Computed values

At the r2SCAN+U+rVV10 level, monoclinic Mo3Gd2O12 (remark: the magnetic order is undecided) shows a magnetic moment per atom of 0.82 μ_B/atom. At the HSE06+D3 level, ZnIn2GeN4 in I-42m shows a ΔH_f of -0.13 eV per atom. At the r2SCAN+rVV10 level, B4 MgS shows a calculated Kane energy E_P of the lowest direct interband transition of 3.95 eV. According to r2SCAN+rVV10, Al2CuAgTe4 in I-4, no. 82 has a magnetic moment per atom of 0.00 μ_B/atom. At the DFT (r2SCAN) level, Sc3Ga3Al in Cmcm shows a ΔH_f of -0.62 eV per atom. According to DFT (r2SCAN), the (110) surface of Pd7Au in Fm-3m has a γ_surf of 1.71 J/m². At the DFT (r2SCAN) level, Al9Ir3Ca2 in Cmcm, no. 63 shows a shear elastic modulus of 72 GPa and a Young's modulus E of 180 GPa. According to DFT (r2SCAN), Hf2Co6B in Fm-3m has an incompressibility of 222 GPa.